First-principles data

Crystal, Case, Method, Remark, Result
OH-terminated amorphous TiO2 (4.1 OH nm⁻²), "reaction C4H9S* + H* → BuSH at a full inhibitor layer of butanethiol (bound by BuSH + OH* → C4H9S* + H2O; 2.7 per nm²), 1.46 nm² supercell", r2SCAN+rVV10, one patch of a glass that a learned potential made; the reference surface relaxed to a lower form, d_TS(H–S) of the bond formed in the reaction 1.81 Å; d_TS(O–H) of the bond cleaved in the reaction 1.10 Å; d_TS(S–Ti) of the bond cleaved in the reaction 2.56 Å; lower bound on the imaginary frequency of the transition state 355 cm^-1; zero-point correction to the energy barrier (ΔZPE‡) -0.13 eV
bare Cu(111) surface, "reaction C6H13S* + H2 → HexSH + H* at a full inhibitor layer of hexanethiol (bound by HexSH → C6H13S* + ½ H2; 6.1 per nm²), 1.48 nm² supercell", r2SCAN+rVV10, -, "d_TS(H–S) of the bond formed in the reaction 1.74 Å; H-H distance at the transition state, for a bond that the reaction breaks 0.98 Å; S-Cu interatomic distance at the TS geometry (min. of 3 bonds broken in the reaction) 2.32 Å; longest sulfur–copper distance in the transition state among the 3 such bonds broken in the reaction 3.29 Å; lower bound on the imaginary frequency of the transition state 745 cm^-1; ZPE correction to the transition-state energy, relative to the separated reactants 0.03 eV"
OH-terminated amorphous HfO2 (6.7 OH nm⁻²), "reaction C2H5S* + H* → EtSH at a full inhibitor layer of ethanethiol (bound by EtSH + OH* → C2H5S* + H2O; 3.3 per nm²), 1.19 nm² supercell", r2SCAN+rVV10, one patch of a glass that a learned potential made; the reference surface relaxed to a lower form, d_TS(H–S) of the bond formed in the reaction 1.45 Å; d_TS(O–H) of the bond cleaved in the reaction 1.61 Å; S-Hf interatomic distance at the TS geometry (shorter of two bonds broken in the reaction) 2.77 Å; sulfur–hafnium distance in the transition state for the longer of the two such bonds broken in the reaction 3.14 Å; lower bound on the imaginary frequency of the transition state 112 cm^-1; zero-point correction to the energy barrier (ΔZPE‡) -0.10 eV
amorphous Al2O3 with 7.2 OH per nm², "reaction CH3S* + H2 → MeSH + H* at a full inhibitor layer of methanethiol (bound by MeSH + OH* → CH3S* + H2O; 4.5 per nm²), 1.11 nm² cell", r2SCAN+rVV10, one patch of a glass that a learned potential made; the slab has a lower form, "d_TS(H–S) of the bond formed in the reaction 1.61 Å; d_TS(H–Al) of the bond formed in the reaction 1.73 Å; H-H distance at the transition state, for a bond that the reaction breaks 1.03 Å; d_TS(S–Al) of the bond cleaved in the reaction 2.86 Å; lower bound on the imaginary frequency of the transition state 531 cm^-1; ZPE correction to the transition-state energy, relative to the separated reactants 0.09 eV"